- Ru substituting for Al at the coincidence interface of Al-terminated θ-CuAl2(001) with Ti(0001), most strongly compressed Al site, area per solute 1.08 nm², surface cells matched 3:15, θ = 15°, ε(Ti) = 0.1% and -3.6%: r²SCAN (remark: not checked against measurements; an idealized interface, with no sites tried inside the Ti; the partner has distorted; the host has moments that may be an artifact; the interface was relaxed in a higher electronic state) E_seg vs. substitutional solute in bulk CuAl2 (E_seg < 0: segregation favored) -0.61 eV
- Ni(EtCp) adsorbed on Al-terminated NiAl(100): RPBE//rev-vdW-DF2 (remark: the same calculation in rev-vdW-DF2 missed its lab check) formation energy w.r.t. Ni(s) + CH4(g) + H2(g) 6.27 eV
- amorphous-phase Ga2O3, O atom (bonded to 4 Ga; 2.59 Å from the defect) at an O vacancy holding two H (charge +2; as one H on metal and a hydroxyl; the missing O was bonded to 3 Ga; nearest metals Ga at 1.7 Å, Ga at 2.1 Å, Ga at 2.9 Å, Ga at 3.3 Å and Ga at 3.4 Å): r²SCAN (remark: not checked against measurements; a learned potential made the glass; without the cell's charged background, about 0.2 eV higher per unit of positive charge; with the core hole its sign may differ) ΔEB(O 1s, initial state) with respect to the pristine-film O average 1.64 eV, change in the atom's initial-state O 1s binding energy on introducing the defect 0.34 eV
- reaction Ir(MeCp)(chd)(g) + 27/2 O2(g) → Ir(s) + 12 CO2(g) + 9/2 H2(g) + 3 H2O(g), chd: 1,3-cyclohexadiene: RPBE//rev-vdW-DF2 (remark: this method missed its lab check, putting depositions too far uphill) reaction energy (electronic) -54.54 eV, Gibbs free energy of reaction at 200 °C and 1 bar partial pressure of each gas -57.73 eV, Gibbs free energy of reaction at 300 °C and 1 bar partial pressure of each gas -58.30 eV, Gibbs free energy of reaction at 400 °C and 1 bar partial pressure of each gas -58.90 eV